According to rev-vdW-DF2, the reaction cyclo[C(CH3)N(CH3)SiHN(CH3)]* → SiHN(C(CH3)(NCH3))(CH3)* on Ni(111) (remark: not checked against measurements) has a reaction energy (each species adsorbed separately) of -0.37 eV.
At the HSE06 level, near-interfacial V_O in an amorphous HfO2/SiO2 bilayer, both layers amorphous (distance from interface 1 into the amorphous HfO2: 2.7 Å) (remark: one site in one model; shallow levels aren't counted; includes a wider rearrangement of the stack; a lower structure may be missing) shows a stable charge with the Fermi level at the VBM of amorphous HfO2 of 2 e and a stable charge with the Fermi level at the CBM of amorphous HfO2 of 0.00 e.
According to HSE06, antisite N on the B sublattice in c-BN (spin-polarized, total moment 1 μB at charge state -1 and 0 μB at charge state -2, not the lowest-energy structure but a metastable one at charge state -2) (remark: such values missed their lab check) has an emission width at 0 K (hole capture at charge -2) of 0.59 eV.
According to r2SCAN, Sb on Al's site in rhombohedral LaAlO3 [R-3c] (in its lowest form at each charge) (remark: rough, as the host's stress is far from linear; not checked against measurements) has a relaxation volume (charge 0) of 23.5 Å³, a slope of the formation energy with tensile biaxial strain in the (001) plane (charge 0) of -658 meV/% and a slope of the formation energy with tensile strain under uniaxial stress along [100] (charge 0) of -148 meV/%.
At the optB88-vdW//rev-vdW-DF2 level, HCHO(ads) → HCO(ads) + H(ads) on Al-terminated D023-ZrAl3(110) (remark: not checked against measurements) shows a reaction energy (each species adsorbed separately) of 0.40 eV.
At the RPBE on r2SCAN geometries level, diffusion of interstitial Rh in MoP [P-6m2] (remark: not checked against measurements) shows a migration barrier (along [001]) of 1.77 eV, a migration barrier (in all three dimensions) of 2.18 eV and a solution energy at the highest saddle (against bulk Rh) of 6.17 eV.
According to r2SCAN on HSE06 geometries, C on O's site next to Y on Hf's site in HfO2 [Pca21] (charge 0, spin 1/2, on the O site with 4 Hf at a mean 2.18 Å, about C1 symmetry, nucleus: Hf with 7 O at 1.99 to 2.26 Å, 4.54 Å from the atom with the most spin) (remark: the electron may be partly the host's own) has a net spin on the atom (in its Voronoi cell) of 0.005 electrons.
At the PBEsol level, interstitial nitrogen at the Σ3 (111)[1-10] symmetric tilt GB in RuAl (CsCl structure type) (areal solute density 1/0.62 nm⁻²) (remark: not checked against measurements; the fracture surfaces are metastable) shows a Rice-Wang change in the work of separation per solute atom (negative if embrittling) (solute left where the cleavage finds it) of -2.13 eV.
At the r2SCAN+rVV10 level, Ti-doped antipolar orthorhombic Pbca Hf0.25Zr0.75O2 with 6.25% of the cation sites occupied by Ti (no applied stress, one SQS realization with cell contents Zr23Hf7Ti2O64) shows a mean Bader charge of Ti of 2.36 e, a mean Bader charge of Zr of 2.69 e, a mean Bader charge of Hf of 2.73 e and a mean Bader charge of O of -1.34 e.
At the HSE06 + transition-state theory with r2SCAN prefactors level, interstitial H in amorphous In-Ga-Zn oxide (In:Ga:Zn = 2:1:2) (161-atom sample no. 7) (remark: a learned potential made the glass; the activation energy is too high, to judge by measurements) shows a log10 of the defect's diffusivity in cm²/s (charge +1, at 100 °C) of -18.3, a log10 of the defect's diffusivity in cm²/s (charge +1, at 200 °C) of -14.6, a log10 of the defect's diffusivity in cm²/s (charge +1, at 300 °C) of -12.2 and a log10 of the defect's diffusivity in cm²/s (charge +1, at 400 °C) of -10.5.
At the HSE06 on r2SCAN geometries level, an O atom (bonded to 1 In and 2 Ga; 2.65 Å from the defect) at interstitial H (charge +1; as a hydroxyl; nearest metals Ga at 2.2 Å, Ga at 2.4 Å, Zn at 2.5 Å, In at 3.0 Å and In at 3.0 Å) in a-InGaZnO (In:Ga:Zn = 3:2:1) (remark: such values missed their lab check; a learned potential made the glass) shows a quadrupole coupling C_Q of ¹⁷O of 6.53 MHz.
According to HSE06, a Mo substitutional in cubic diamond (C) (charge -1, spin 1/2, about D2d symmetry, nucleus: C with 4 C at 1.52 to 1.55 Å, 3.93 Å from the atom with the most spin, mean of 4 alike) has a principal ¹³C hyperfine value (smallest in size) of 3.31 MHz, a principal ¹³C hyperfine value (middle in size) of 3.35 MHz, a principal ¹³C hyperfine value (largest in size) of 5.39 MHz and a core-polarization part of the isotropic ¹³C hyperfine coupling of -0.40 MHz.